Simulation summary

With DFT-HSE06, we obtain for an O vacancy with added N near the interface of orthorhombic Hf0.5Zr0.5O2(100) on amorphous SiO2 (0.7 Å deep in the o-phase Hf0.5Zr0.5O2, relative to interface 1) (remark: one site in one model; shallow levels aren't counted; includes a wider rearrangement of the stack; its depth differs with its charge) a stable charge state with the Fermi level at the VBM of orthorhombic Hf0.5Zr0.5O2 of 4 e and a thermodynamically stable charge state at E_F = E_CBM of orthorhombic Hf0.5Zr0.5O2 of -1 e.